Computed values

RPBE predicts that a 4-atom Sb cluster on bare RuAl(110) (lowest form found, unreacted with the surface) (remark: the same calculation in r2SCAN+rVV10 missed its lab check) has a per-atom dissociation energy of the supported cluster into isolated adatoms of 0.02 eV, a dissociation energy for loss of one atom as an isolated adatom of 0.09 eV, an energy released per atom on forming the adsorbed cluster from free gas-phase atoms (positive if exothermic) of 3.62 eV and an E_2 + E_2 − EN (adsorbed clusters, N the total number of atoms) of 0.01 eV.
r²SCAN+rVV10 predicts that a cluster of 4 Bi atoms on the bare TiC(100) surface (most stable configuration found, no reaction with the surface) (remark: this method missed its lab check) has a per-atom dissociation energy of the supported cluster into isolated adatoms of 0.57 eV, a dissociation energy for loss of one atom as an isolated adatom of 0.67 eV, an energy released per atom on forming the adsorbed cluster from free gas-phase atoms (positive if exothermic) of 2.84 eV and an E_2 + E_2 − EN (adsorbed clusters, N the total number of atoms) of 0.11 eV.
r²SCAN+rVV10 gives Bi_2 on Ru(0001) with every fcc hollow filled by H (most stable configuration found, no reaction with the surface) (remark: this method missed its lab check; includes the adatoms' reaction with the surface's H) a per-atom dissociation energy of the supported cluster into isolated adatoms of -0.05 eV and a dissociation energy for loss of one atom as an isolated adatom of -0.10 eV.
rev-vdW-DF2 gives a cluster of 5 Ru atoms on the bare GaN(10-10) surface (most stable configuration found, no reaction with the surface) (remark: the same calculation in r2SCAN+rVV10 missed its lab check; the intact adatom is only metastable; a larger cell may hold a lower, longer shape) a per-atom dissociation energy of the supported cluster into isolated adatoms of 1.79 eV and a dissociation energy for loss of one atom as an isolated adatom of 2.53 eV.
HSE06+D3(BJ)//r²SCAN+rVV10 gives Mg_2 on bare Ge(100)-p(2×2) featuring buckled surface dimers, no passivation (most stable configuration found, no reaction with the surface) (remark: the same calculation in r2SCAN+rVV10 missed its lab check; may include a change of the surface itself; the flat form may be barely stable, or a saddle; the flat form isn't level) a per-atom dissociation energy of the supported cluster into isolated adatoms of 0.10 eV, a dissociation energy for loss of one atom as an isolated adatom of 0.20 eV and an energy released per atom on forming the adsorbed cluster from free gas-phase atoms (positive if exothermic) of 1.86 eV.
PBEsol predicts that a 2-atom Au cluster on W(110), with half a layer of O in threefold hollows (2×1) (lowest form found, unreacted with the surface) (remark: the same calculation in r2SCAN+rVV10 missed its lab check) has a per-atom dissociation energy of the supported cluster into isolated adatoms of 0.10 eV, a dissociation energy for loss of one atom as an isolated adatom of 0.19 eV, an excess energy per atom relative to the bulk metal of 0.24 eV and an energy released per atom on forming the adsorbed cluster from free gas-phase atoms (positive if exothermic) of 3.49 eV.
HSE06+D3(BJ)//r²SCAN+rVV10 gives a 4-atom nickel nucleus on the surface of monolayer MoTe2 (most stable configuration found, no reaction with the surface) (remark: the same calculation in r2SCAN+rVV10 missed its lab check; an atom lies within the surface; includes the cost of raising sunken adatoms to the surface; rests on an intact structure that is metastable against reacting with the surface; the flat form isn't level) a per-atom dissociation energy of the supported cluster into isolated adatoms of -0.29 eV.
r²SCAN+rVV10 predicts that a 3-atom Pd cluster on β-Si3N4(10-10) with 4.5 NH2 and 4.5 NH per nm² (lowest form found, unreacted with the surface) (remark: this method missed its lab check; may include a change of the surface itself; the flat form isn't level) has a per-atom dissociation energy of the supported cluster into isolated adatoms of 0.52 eV and a dissociation energy for loss of one atom as an isolated adatom of 1.06 eV.